DFT results

Crystal; Space group; Case; Method; Remark; Work function φ [eV]
Y₃Cu₂In₃; P6̄2m, hexagonal; (101̄0) facet, film 12.9 angstroms in thickness; DFT (PBEsol); -; 3.43
LaRuZn; P6̄2m, hexagonal; (101̄0) facet, film 6.0 angstroms in thickness; DFT (PBEsol); -; 2.93
Ti₂InN MAX phase; -; (101̄0) facet, film 13.2 angstroms in thickness; r2SCAN meta-GGA; -; 3.64
Sc₂BiSe; R3̄m, rhombohedral; (101̄0) facet, film 5.7 angstroms in thickness; HSE06 hybrid DFT; -; 3.54
PdCu₈; -; (100)-oriented film, ~12 Å slab cut parallel to {110} of the cubic parent structure, with Au occupying the outermost Cu sites; DFT (PBEsol); -; 5.06
L21 ScPd₂Ga; -; (110) facet, film 11.1 angstroms in thickness; DFT (PBEsol); -; 4.03
CaRuIrSi₂; I4̄m2, tetragonal; (100) facet, film 8.2 angstroms in thickness; rev-vdW-DF2; -; 4.47
LiZrRhPb; F4̄3m, cubic; (110) facet, film 11.5 angstroms in thickness; r2SCAN+SOC; -; 3.15
Ba4Rh2AuZn; P-6m2; (11-20) surface, 9.0 Å film; DFT-LDA; -; 1.78
YPt₂Sn; -; (101̄0)-oriented film, thickness ~12 Å, Pd replacing the outermost Pt atoms; r2SCAN meta-GGA; -; 3.46
AgAl; P4/nmm, tetragonal; (100) facet, film 7.1 angstroms in thickness; HSE06 hybrid DFT; doubtful; 4.00
TaMo; C2/m, monoclinic; (100) facet, film 15.9 angstroms in thickness; HSE06 hybrid DFT; -; 3.87
ordered Ba₀.₅Sr₀.₅; P3̄m1, trigonal; (101̄0) facet, film 11.0 angstroms in thickness; DFT-LDA; -; 2.51
Ti₂Ni₃Cu₃; R32, rhombohedral; (101̄0) facet, film 9.8 angstroms in thickness; HISS; -; 4.15
ordered Bi₂Se₀.₅Te₂.₅; C2/m, monoclinic; (010) facet, film 6.5 angstroms in thickness; HSE06 hybrid DFT; doubtful; 4.17
LaPd₅Al₂; I4/mmm, tetragonal; (100) facet, film 10.4 angstroms in thickness; DFT (PBEsol); -; 4.18
hR24-tungsten triboride; -; (101̄0) facet, film 6.0 angstroms in thickness; DFT (PBEsol); -; 5.42
RhPtGe; F4̄3m, cubic; (110) facet, film 10.1 angstroms in thickness; r2SCAN meta-GGA; -; 4.89
SrAuZn3; I4mm; (100) surface, 4.3 Å film; HSE06 hybrid DFT; doubtful; 3.09
LaIrPtSi2; P4/nmm; (100) surface, 4.2 Å film; HSE06 hybrid DFT; -; 3.99
YZr₄Ru₅; P4/mmm, tetragonal; (101) facet, film 9.6 angstroms in thickness; BEEF-vdW; -; 3.73
Ag₂Cu₃; R3̄m, rhombohedral; (101̄1) facet, film 7.0 angstroms in thickness; HSE06 hybrid DFT; -; 4.13
Ni₃Cu₄; C2/m, monoclinic; (100) facet, film 16.1 angstroms in thickness; r2SCAN meta-GGA; -; 4.39
Nb₂VMo; Fm3̄m, cubic; (110) facet, film 4.5 angstroms in thickness; BLYP; -; 3.57